DFT results

## a free-standing (101) film of 6 cation layers cut from tetragonal (P42/nmc) Hf0.5Zr0.5O2, indexed on a 3.6 × 3.6 × 5.2 Å cell, Hf and Zr in alternate planes, 1×2 cell, bare, doped with 1 Si for Hf per 90 Å² cell, dopants in the second cation layer at the face with the lower vacuum level before doping
r²SCAN on r²SCAN+rVV10 geometries results
remark: not checked against measurements
silicon doping energy ΔE for film + SiO2 (α-cristobalite) → doped film + HfO2 (monoclinic): 0.605 eV per Si
vacuum-level step of the doped film minus that of the undoped film (each as the originally higher-level face minus the other): 0.19 eV